Simulation summary

We ran HSEsol on Ba1 Sn2 (space group P-3m1) and found that its heat of formation is -0.7 eV per atom.
When Bi2 Hg1 S4 (space group C2/m) is calculated with r2SCAN+D4, the heat of formation is -0.4 eV per atom.
When trinickel phosphide (space group P-3c1) is calculated with r²SCAN, the heat of formation is -0.4 eV per atom. In experiments on Ni3P (I-4), the formation enthalpy is -50.2 kcal/mol (298 K).
We ran r2SCAN+rVV10 on silver astatide (space group F-43m) and found that its heat of formation is -0.1 eV per atom.
We ran r2SCAN+rVV10 on Al1 Br1 I1 In1 Te2 (space group P3m1) and found that its heat of formation is -0.7 eV per atom.
When Y2Au6Si3 (space group P-62m) is calculated with r²SCAN, the heat of formation is -0.6 eV per atom.
When F2 O2 Ta1 Tl1 (space group P21/c) is calculated with r²SCAN, the heat of formation is -2.9 eV per atom.
We ran r2SCAN+rVV10 on B2 S4 W1 (space group R-3m) and found that its heat of formation is -0.7 eV per atom.